First-principles data

When the (010) monoclinic SnIr$_2$Sr$_2$ surface (space group C2/c, No. 15) (9.1 Å thick layer) is calculated with HSE06 hybrid DFT, the calculated band gap is 0.0 eV. We ran SCAN+rVV10 on tetragonal NbRuO$_4$ (space group P$\bar{4}$2$_1$m, No. 113) and found that its calculated band gap is 0.0 eV. When monoclinic Cd$_2$CaCs$_2$S$_4$ (space group C2/m, No. 12) is calculated with DFT-LDA, the calculated band gap is 1.7 eV. When the (100) tetragonal ScBaP surface (space group P4/nmm, No. 129) (10.5 Å thick layer) is calculated with r2SCAN meta-GGA, the calculated band gap is 0.0 eV. When the (110) surface of InSn2Se4 (space group I-42d) (10.4 Å film) is calculated with MS-B86bl, the calculated band gap is 0.0 eV. We ran HISS on the (100) orthorhombic Zn$_3$Cd$_2$S$_4$Se surface (space group Imm2, No. 44) (3.9 Å thick layer) and found that its calculated band gap is 3.7 eV. When the (10$\bar{1}$1) rhombohedral Zr$_2$Mg$_3$ surface (space group R$\bar{3}$m, No. 166) (11.0 Å thick layer) is calculated with HSE12s, the calculated band gap is 0.0 eV. When cubic Rb2CdNiF6 (space group Fm-3m) is calculated with PBEsol+DMFT (remark: not the ground state), the calculated band gap is 6.6 eV. We ran r2SCAN meta-GGA on the (010) monoclinic CdCu$_2$GeS$_3$Te surface (space group Cm, No. 8) (11.9 Å thick layer) and found that its calculated band gap is 1.1 eV. When the (110) tetragonal RhRu$_4$Sc$_5$ surface (space group P4/mmm, No. 123) (9.0 Å thick layer) is calculated with r2SCAN meta-GGA, the calculated band gap is 0.0 eV. When hexagonal InNb$_4$B$_2$P (space group P$\bar{6}$m2, No. 187) is calculated with r2SCAN meta-GGA, the calculated band gap is 0.0 eV. We ran SOGGA on the (100) orthorhombic GaInPSb surface (space group Pmm2, No. 25) (10.5 Å thick layer) and found that its calculated band gap is 0.3 eV.